Simulation summary

compound  case  theory  remark  isotropic component of the ¹⁷⁷Hf hyperfine tensor [MHz]  ¹⁷⁷Hf dipolar HFC A_dip (A∥ = A_iso + 2A_dip) [MHz]
m-hafnia  complex formed by Sn replacing Hf and Sr replacing Hf, charge -1, spin 1/2, about C1 symmetry, nucleus: Hf with 7 O at 1.98 to 2.33 Å, 2.19 Å from the atom with the most spin  HSE06  this charge is never the stable one; the isotropic part lacks core polarization  -23.3  -0.82